First-principles data

* BaTmNpO6 [P-31c, #163]: r²SCAN shifted to the HSE06 gap refractive index at long wavelengths 1.96, electronic permittivity 3.85, refractive index at 589 nm 2.02, birefringence at long wavelengths 0.118, birefringence at 589 nm 0.132, Abbe number 20
* KCaCrO4 [P2_1/m, #11]: r²SCAN+U energy above hull 81 meV/atom, density 2.88 g/cm³
* MgVSiO5 [Cc]: r²SCAN+U site moments (V) 0.75 μB
* NaSrBr2Cl [Cmcm, #63]: r²SCAN+rVV10 quadrupole coupling size (Sr) 15.5 MHz, highest NQR line (Sr) 2.55 MHz, field gradient Vzz (Br) -5.21 ×10²¹ V/m², field gradient's asymmetry (Br) 0.07, quadrupole coupling size (Br) 38.9 MHz, highest NQR line (Br) 19.5 MHz